* Ge-substituted Pca2₁ ZrO₂, 6.25% of cation sites, (001) film, +1% biaxial strain, Zr₃₀Ge₂O₆₄ SQS cell, single domain, axis 1 = long axis, axis 3 ∥ P (fluorite reference): r²SCAN (remark: not checked against measurements) C44 75 GPa, C55 36 GPa, C66 78 GPa
* fragmentation of gaseous SiH(OH)₂⁺ to Si(OH)₂⁺ and a neutral H atom: ωB97M-V//ωB97X-D3(BJ) (remark: not checked against measurements) ΔE_diss(0 K) 3.96 eV
* bcc Nb, vacancy-assisted diffusion of substitutional Ge on Nb sites, path: the lowest for long-range travel: GGA-PBEsol (remark: this method makes the host too soft in shear; an unconfirmed saddle; this method missed its lab check) dE_m/dε for in-plane biaxial strain, (110) plane (ε > 0 in tension, min. over orientations) -30 meV/%, maximum ∂E_m/∂ε_biax over orientations, (110) plane, tensile strain positive 9 meV/%, strain sensitivity of the diffusion (migration) barrier, ∂E_m/∂ε, uniaxial stress along [100], tension positive -7 meV/%
* reaction Ti(N(CH3)2)3(Cp)* → Ti(N(CH3)2)3* + (Cp)* on Si-terminated C54-TiSi2(111): harmonic transition-state theory on r2SCAN+rVV10//rev-vdW-DF2 (remark: the same calculation in rev-vdW-DF2 missed its lab check on barriers; a much lower path may exist; DFT didn't follow the whole path) log10 of the forward rate constant in s⁻¹ at 200 °C 0.9, log10 of the forward rate constant in s⁻¹ at 300 °C 3.2, log10 of the forward rate constant in s⁻¹ at 400 °C 4.7, base-10 logarithm of the reactive sticking coefficient at 300 °C -6.1